Simulation summary

DFT-r2SCAN predicts that the LaYBC$_2$(100) surface in I4mm, tetragonal (5.6 Å thick film) has a density of states within about 0.2 eV of the Fermi level of 0.606 states/eV per atom.
DFT-PBEsol gives LaNiGe in P4/nmm, tetragonal a density of states within about 0.2 eV of the Fermi level of 0.855 states/eV per atom.
DFT-PBEsol predicts that the ZrAuZn$_2$(110) surface in F-43m, cubic (4.5 Å thick film) has a density of states within about 0.2 eV of the Fermi level of 0.698 states/eV per atom.
r²SCAN+D3(BJ)-ATM predicts that the Nb$_7$Mo(100) surface in I4/mmm, tetragonal (9.2 Å thick film) has a density of states within about 0.2 eV of the Fermi level of 1.126 states/eV per atom.
r²SCAN+D3(BJ)-ATM+SOC gives the HfTa$_4$Nb$_5$(101) surface in P4/mmm, tetragonal (6.4 Å thick film) a density of states within about 0.2 eV of the Fermi level of 1.186 states/eV per atom.
DFT-PBEsol gives the YPtPdIn(110) surface in F-43m, cubic (11.8 Å thick film) a density of states within about 0.2 eV of the Fermi level of 0.541 states/eV per atom.
DFT-PBEsol gives the (100) face of DyFe4Si2 in P42/mnm (7.0 Å slab) a density of states within about 0.2 eV of the Fermi level of 1.718 states/eV per atom, a spin polarisation near the Fermi level of -53.35 % and a largest spin moment on one atom of 4.669 μB.
rev-vdW-DF2 gives TiTa$_4$Nb$_5$ in P4/mmm, tetragonal a density of states within about 0.2 eV of the Fermi level of 1.649 states/eV per atom.
r²SCAN+rVV10 gives the Co$_2$PdNi$_3$(100) surface in C2/m, monoclinic (8.2 Å thick film) a density of states within about 0.2 eV of the Fermi level of 0.999 states/eV per atom, a spin polarisation near the Fermi level of -68.00 % and a largest spin moment on one atom of 2.085 μB.
DFT-HSE06 gives the HfTiCu(110) surface in P4/nmm, tetragonal (4.3 Å thick film) a density of states within about 0.2 eV of the Fermi level of 1.030 states/eV per atom.
AM05 predicts that Pd$_2$P in Fm-3m, cubic has a density of states within about 0.2 eV of the Fermi level of 0.670 states/eV per atom and a mean Fermi velocity of 5.845 10⁵ m/s.
DFT-PBEsol predicts that the Co$_2$AuSn$_4$(0001) surface in R-3m, rhombohedral (9.0 Å thick film) has a density of states within about 0.2 eV of the Fermi level of 0.531 states/eV per atom.